First-principles data

We ran RPBE on rescaled rev-vdW-DF2 geometries on subsurface interstitial N under the Ru(10-10) surface (the most weakly bound atom of an adsorbed layer of 10.1 N atoms/nm² (7 per cell), with the others left on the surface, most stable site 2.15 to 4.3 Å deep) (remark: the same calculation in rev-vdW-DF2 missed its lab check on pure metals; reference state: metastable, as a structure with two adatoms bonded lies lower) and found that its energy with respect to surface-adsorbed N is 1.60 eV.